- titanium lithium antimonide (Ti2LiSb3) (P-4m2, #115): PET-OMAD-S (machine-learned potential) shear modulus (Hill average) 45.12 GPa, Young's modulus (Hill average) 114.5 GPa, elastic constant C11 120.9 GPa, elastic constant C12 71.58 GPa, elastic constant C13 51.67 GPa, elastic constant C33 152.0 GPa
- Ba-Mg-Al-Ga compound Ba2Mg2AlGa5 (C222, #21): MACE-MPA-0 (machine-learned potential) shear modulus (Hill average) 27.40 GPa, Young's modulus (Hill average) 67.72 GPa, highest zone-centre vibration of the computed cell 225.0 cm⁻¹, energy of mixing from BaMgGa3 and BaMgAl3 in the I-4m2 structure -20.25 meV/atom, Poisson's ratio (Hill average) 0.236, longitudinal speed of sound in a polycrystal 4.079 km/s
- scandium lead tin oxide (Sc2PbSnO6) (R3, #146): SevenNet-l3i5 (machine-learned potential) shear modulus (Hill average) 54.19 GPa, Young's modulus (Hill average) 143.3 GPa, elastic constant C11 232.6 GPa, elastic constant C12 117.3 GPa, elastic constant C13 85.87 GPa, elastic constant C33 181.6 GPa
- InBi3Se3Te3 (R3m, #160): PET-MAD-S 1.6+D3(BJ) (machine-learned potential) shear modulus (Hill average) 7.94 GPa, Young's modulus (Hill average) 22.13 GPa, elastic constant C11 57.38 GPa, elastic constant C12 40.50 GPa, elastic constant C13 22.54 GPa, elastic constant C33 40.58 GPa